NaSbO3 in Cmcm (-1% uniaxial strain along [010]) was studied in LAK, where its hole eff. mass (directional harmonic avg.) equals 1.430 m₀. In4GaAsSb4 in Imm2 (+1.6% biaxial strain in the (001) plane) was studied in PET-OMat-S (machine-learned potential), where its average volume per atom equals 34.3 A^3/atom. Within r²SCAN, Rb2WClI2Br3 in Fmm2 (-0.5% uniaxial strain along [100]) is found to have an a of 10.98 Å, a b of 10.95 Å, a lattice constant c of 10.48 Å, a ρ of 4.662 g cm⁻³, a ⟨dNN⟩ of 2.820 Å and a shortest bond length from Rb to its first coordination sphere of 3.783 Å. NaCuMnSe2 in Cm (+1.6% biaxial strain in the (001) plane) was studied in r²SCAN, where its longest Cu–X distance (X = first-shell neighbor) equals 2.949 Å and its out-of-plane strain ε⊥ for the (001) orientation equals -1.159 %. Within rVV10, AlGaS2 in Cm (remark: doubtful) is found to have an average electron effective mass of 0.47 m₀. Nb8AlCo3Mo4 in Pm-3m was studied in r²SCAN, where its density of states within about 0.4 eV of the Fermi energy equals 0.674 states/eV per atom, its spin polarization around the Fermi energy equals 19.91 % and its largest atomic spin magnetic moment equals 1.491 μB. Within HSE, C8H4Cr2Te8P2 in Cmce (remark: doubtful) is found to have an average electron effective mass of 0.60 m₀. LiScPdGe in P-43m (-0.5% biaxial strain in the (111) plane) was studied in GGA-PBEsol, where its density of states within about 0.4 eV of the Fermi energy equals 0.459 states/eV per atom, its energy relative to the unstrained structure equals 0.441 meV/atom and its mean biaxial stress (tension positive) equals -0.820 GPa. Within GGA-PBEsol, Zr2MoSi2 in P4/mbm is found to have an elastic constant C33 of 261.8 GPa, an elastic constant C44 of 139.7 GPa, a ν (Hill average) of 0.232, an aggregate compressional wave velocity VP of 7.038 km s⁻¹, a polycrystalline transverse sound velocity of 4.159 km s⁻¹ and a Debye temperature from elastic wave velocities of 536.0 K. W3Mo3Ni2 in P4mm (+4.5% shear strain between [001] and [110]) was studied in MS-PBEl, where its density of states within about 0.2 eV of the Fermi energy equals 0.802 states/eV per atom. Within PET-OMat-S (machine-learned potential), Cd4SnTe5 in R-3m is found to have a lowest q = 0 optical phonon frequency ν_opt (minus sign if imaginary) of -34.68 1/cm. Within r²SCAN, PbCd2SnS4 in Pmmm is found to have a formation energy from the elements of -0.57 eV/atom.